DFT results

Calculations on HfSrBaS4 [P2_1/m] with LDA yield a calculated band gap of 2.30 eV.

With r2SCAN, we obtain for CaBiAsO6 [P312] (+0.5% biaxial strain in the (11-20) plane) a lattice constant c of 5.052 Å, a density of 5.878 g/cm³, a mean distance to the nearest neighbour of 1.940 Å, a shortest distance from Ca to its first shell of neighbours of 2.405 Å, a longest distance from Ca to its first shell of neighbours of 2.415 Å and a strain normal to the (11-20) plane of -0.363 %.

Calculations on Sc2Te [P-3m1] with MACE-MPA-0 (machine-learned potential) yield an elastic constant C44 of 34.92 GPa, a Poisson's ratio (Hill average) of 0.255, a longitudinal speed of sound in a polycrystal of 4.394 km/s, a transverse speed of sound in a polycrystal of 2.520 km/s and an elastic Debye temperature of 280.3 K.

Calculations on CaLi2SiS4 [I-42m] with r2SCAN yield a density of 2.257 g/cm³, a mean distance to the nearest neighbour of 2.315 Å, a lattice constant a of 6.429 Å, a lattice constant c of 7.486 Å and a mean distance from the Ca site to its 8 nearest neighbours of 3.063 Å.